DFT results

Crystal; Space group; Functional; Result
monoclinic Na6Cu3Ti2GeO12; C2/m; r²SCAN; lowest optical phonon frequency at Γ 121 1/cm
rhombohedral AlMo(BO3)2; R-3; r²SCAN+U; lowest optical phonon frequency at Γ 272 1/cm
orthorhombic barium gadolinium oxide BaGd2O4; Pnma; r²SCAN; lowest optical phonon frequency at Γ 49 1/cm
monoclinic Bi2In3Sb4S12Cl3; C2/m; r²SCAN+rVV10; "lowest optical phonon frequency at Γ 24 1/cm; ω_max(Γ) with LO–TO splitting 309 1/cm; mean wavenumber of the polar vibrational modes 40 1/cm"
monoclinic potassium vanadium chloride KVCl6; C2/c; r²SCAN+rVV10; "lowest optical phonon frequency at Γ 35 1/cm; ω_max(Γ) with LO–TO splitting 389 1/cm"
trigonal SrZnSiS4; P3_1; r²SCAN+rVV10; "lowest optical phonon frequency at Γ 53 1/cm; ω_max(Γ) with LO–TO splitting 559 1/cm; mean wavenumber of the polar vibrational modes 164 1/cm"
triclinic MnTiSiO5; P-1; r²SCAN+U; lowest optical phonon frequency at Γ 75 1/cm
Co2Be2Si; I4/mmm; GGA-PBEsol; "lowest optical phonon frequency at Γ 197 1/cm; highest Γ-point phonon frequency without LO–TO splitting 581 1/cm; root mean square phonon frequency ω_rms 363 1/cm"
orthorhombic mercury zinc telluride HgZn2Te3; Imm2; lattice dynamics at Γ (perturbation theory in HSE06, with r²SCAN's k-mesh correction); "lowest optical phonon frequency at Γ 34 1/cm; highest Γ-point phonon frequency without LO–TO splitting 177 1/cm"
trigonal Mg3B4O; P-3m1; r²SCAN; "lowest optical phonon frequency at Γ 58 1/cm; highest Γ-point phonon frequency without LO–TO splitting 723 1/cm"
monoclinic uranium chromium carbide U2Cr2C3; C2/m; r²SCAN; "lowest optical phonon frequency at Γ 104 1/cm; highest Γ-point phonon frequency without LO–TO splitting 743 1/cm"
ferric vanadate-I; -; r²SCAN+U; lowest optical phonon frequency at Γ 72 1/cm
inverse trirutile Cr2MoO6; -; r²SCAN+U; lowest optical phonon frequency at Γ 105 1/cm
orthorhombic strontium ruthenium oxide Sr2Ru2O7; Cmc2_1; r²SCAN; lowest optical phonon frequency at Γ 39 1/cm
monoclinic CrNbO4 (chromium niobate); P2/c; r²SCAN+U; lowest optical phonon frequency at Γ 140 1/cm
triclinic BaSb2F12 (barium hexafluoroantimonate); P-1; r²SCAN+rVV10; "lowest optical phonon frequency at Γ 63 1/cm; ω_max(Γ) with LO–TO splitting 722 1/cm; out-of-plane ε0 5.08"